Computed values

Calculations on Al5La4Si3H4 [#25] (element: H) with DFT-r2SCAN yield an energy above hull (E_hull) of the H-free host framework of 3 meV/atom.

With DFT-r2SCAN, we obtain for MgNi3H (magnesium nickel hydride) [#221] (element: H) an energy above hull (E_hull) of the H-free host framework of 98 meV/atom.